First-principles data

Formula & Symmetry & Case & Method & Lowest optical phonon at the zone centre (negative if imaginary) [cm⁻¹] \\
\hline
C1 Ga1 O1 Y1 & R-3m & on the lattice of ScGaCO & HSE06 hybrid DFT & 86.25 \\